Computed values

With DFT (r2SCAN), we obtain for HfTi3Fe4 [P4/mmm] a Bader volume averaged over Hf sites of 12.8 Å3, a Bader volume averaged over Ti sites of 9.6 Å3 and a Bader volume averaged over Fe sites of 16.3 Å3.

With DFT (r2SCAN), we obtain for SnGaPd4Mn2 [R-3m, rhombohedral] a Bader volume averaged over Mn sites of 11.2 Å3, a Bader volume averaged over Pd sites of 17.9 Å3, a Bader volume averaged over Ga sites of 12.8 Å3 and a Bader volume averaged over Sn sites of 17.2 Å3.

With DFT (r2SCAN), we obtain for Os3Sn7 [Im-3m] a CIELAB lightness L* of 68, a colour parameter a* of 0.00, a b* value of -12 and a chroma (C*_ab) of 12.

Calculations on CaThN2 [I41/amd] with DFT (r2SCAN) yield a shortest Th–N bond length of 2.45 angstrom and a shortest Ca–N bond length of 2.52 angstrom.

Calculations on ScBi3O7 [C222_1, orthorhombic] with DFT (r2SCAN) yield a density of 8.35 g/cm^3.

With DFT (r2SCAN), we obtain for Sn2AuPdBa [P4/nmm, tetragonal] a volume-normalised absorption cross-section of a small spherical particle in water over 400–700 nm of 30 μm²/μm³ and a volume-normalised absorption cross-section of a small spherical particle in water over 700–1350 nm of 5.6 μm²/μm³.

With DFT (r2SCAN), we obtain for AgAu5Ge [P4/mmm] a reflectance at 450 nm of 57 %, a reflectance at 550 nm of 70 %, a reflectance at 633 nm of 76 % and a reflectance at 650 nm of 77 %.

With DFT (r2SCAN), we obtain for Ni2TlS2 [I4/mmm, tetragonal] an E_form of -0.4 eV atom⁻¹.

Calculations on delafossite AlAuO2 [R-3m, rhombohedral] with DFT (r2SCAN) yield a V/N of 11 Å³/atom.

Calculations on C11H11CdNO5 [P-1] with r2SCAN+rVV10 yield a mean Bader charge on nitrogen atoms of -1.31 e, a mean Bader charge on hydrogen atoms of 0.08 e, a mean Bader charge on cadmium atoms of 1.41 e, a mean Bader charge on carbon atoms of 0.48 e and a mean Bader charge on oxygen atoms of -1.25 e.

With r2SCAN+U, we obtain for Cu2CoSiO5 [C2/m] an elastic tensor component C11 of 207 GPa, an elastic tensor component C12 of 109 GPa, an elastic tensor component C13 of 92.5 GPa, an elastic tensor component C22 of 185 GPa, an elastic tensor component C23 of 95.5 GPa and an elastic tensor component C33 of 228 GPa.

Calculations on CuC4N10H10Br2 [P-1, triclinic] with r2SCAN+rVV10 yield an elastic tensor component C45 of 1.5 GPa, an elastic tensor component C46 of 3.4 GPa and an elastic tensor component C56 of -3.0 GPa.